DFT results

According to PBEsol, In₂S₃ in Imm2, #44 (uniaxial strain ε = +2% along [100]) has a lowest zone-centre optic mode frequency (negative when imaginary) of 39.87 cm-1.

At the PBEsol level, BaAg2TiF8 in P2/m (-0.75% biaxial strain in the (100) plane) shows a lowest zone-centre optic mode frequency (negative when imaginary) of 38.84 cm-1, a mean clamped-ion dielectric constant of 3.039 and a polarization-averaged long-wavelength refractive index of 1.743.

According to PBEsol, NbSiP in P4/nmm (+1.5% shear strain between [001] and [110]) has a lowest zone-centre optic mode frequency (negative when imaginary) of 114.2 cm-1.

At the r²SCAN level, CuGaGe₂O₆ in R3, #146 shows a lowest zone-centre optic mode frequency (negative when imaginary) of 101.0 cm-1.

According to HSE06, PdNiO₂ in R3̄m, #166 (biaxially strained by -1% in the (0001) plane) has a lowest zone-centre optic mode frequency (negative when imaginary) of -178.8 cm-1.

According to r²SCAN, Ba₂V₃O₉ in P2₁, #4 (biaxially strained by +0.5% in the (001) plane) has a lowest zone-centre optic mode frequency (negative when imaginary) of 46.99 cm-1.

At the r²SCAN level, LaYV₂O₈ in I4̄m2, #119 (under 6 GPa) shows a lowest zone-centre optic mode frequency (negative when imaginary) of -30.17 cm-1, a mean clamped-ion dielectric constant of 4.035, a polarization-averaged long-wavelength refractive index of 2.009 and a birefringence Δn (n_e − n_o) of 0.184.

At the PBEsol+D3(BJ) level, CdIn2Te4 in I4/m shows a lowest zone-centre optic mode frequency (negative when imaginary) of 36.12 cm-1.

According to r2SCAN+D3(BJ), HfZrS₃Te in P3m1, #156 (biaxially strained by +1.5% in the (0001) plane) has a lowest zone-centre optic mode frequency (negative when imaginary) of 24.45 cm-1.

At the HSE06 level, TiNbAl in P63/mmc (+2.4% shear strain between [11-20] and [1-100]) shows a lowest zone-centre optic mode frequency (negative when imaginary) of 127.2 cm-1.

According to PET-OMat-S+D3(BJ) (machine-learned potential), Sn2HfS3Se3 in P3m1 has a lowest zone-centre optic mode frequency (negative when imaginary) of 19.59 cm-1.

According to r²SCAN, CoSn₂ in I4/mcm, #140 (uniaxial strain ε = -1.5% along [110]) has a lowest zone-centre optic mode frequency (negative when imaginary) of 99.08 cm-1.